We ran r2SCAN on Sc2PdAl [P4/mmm] and found that its modulus of rigidity (G) is 45 GPa and its elastic modulus is 117 GPa.
We ran r2SCAN on Gd2Ni2Al [Immm] and found that its modulus of rigidity (G) is 35 GPa and its elastic modulus is 92 GPa.
When LiVSiO4 [Cmcm] is calculated with r2SCAN+U, the modulus of rigidity (G) is 83 GPa and the elastic modulus is 211 GPa.
When PtIn [P63/mmc] is calculated with r2SCAN, the modulus of rigidity (G) is 33 GPa and the elastic modulus is 92 GPa.
We ran r2SCAN on Ni5Zn2Sb [Cmmm] and found that its modulus of rigidity (G) is 47 GPa and its elastic modulus is 130 GPa.
When CoOs [Pmma] is calculated with r2SCAN, the modulus of rigidity (G) is 157 GPa and the elastic modulus is 400 GPa.
When K2ReF8 [Pnma] is calculated with r2SCAN+rVV10, the modulus of rigidity (G) is 16 GPa and the elastic modulus is 41 GPa.
We ran r2SCAN+U on FeIn3Ti2O10 [P21] and found that its modulus of rigidity (G) is 92 GPa and its elastic modulus is 238 GPa.